r2SCAN run on Nd2Ni2Sn(013) [Immm], no spin finished: surface formation energy = 1.2 J/m²
HSE06 run on AgAl3As2S2 [Pmc21] finished: calculated Eg^dir = 2.44 eV
r2SCAN+U+rVV10 run on YWMoO6 [Pna21] finished: heat of formation = -2.7 eV/atom
r2SCAN run on LiNiSn(210) [F-43m], no spin finished: surface formation energy = 0.6 J/m²
HSE06 run on LiCa7V4O12 [P3m1] finished: total (electronic + ionic) dielectric constant = 12
r2SCAN run on Mg11BeSnSi11As24(001) [P1] finished: surface formation energy = 0.8 J/m²
r2SCAN run on Nb3Re [Fm-3m], (111) surface finished: work function = 3.7 eV
r2SCAN run on Ti3TaO2(010) [Cmcm] finished: surface formation energy = 1.8 J/m²
a fit to the RPA's screening (on r2SCAN's bands) run on Cu2BeSiTe4 [I-4] finished: screening parameter = 1.20 Å⁻¹
HSE06 run on NbCu2Au15In2 [C2/m] finished: net magnetization = 0.0 μB/atom
optB86b-vdW run on GaAlTe2 [Cm] finished: heat of formation = -0.4 eV/atom
r2SCAN run on ThNi5 [P6/mmm], (0001) surface finished: surface formation energy = 2.2 J/m²
r2SCAN run on Nb2GaGe2Si(001) [Pmma] finished: surface formation energy = 1.0 J/m²
PBEsol run on Mg2Hf3 [P-3m1] finished: calculated VBM–CBM gap = 0.0 eV
PBEsol run on TiNbN2 [R-3m] finished: shear elastic modulus = 174 GPa, Young's modulus = 443 GPa
r2SCAN run on CuOsO4 [P2/c] finished: shear elastic modulus = 53 GPa, Young's modulus = 141 GPa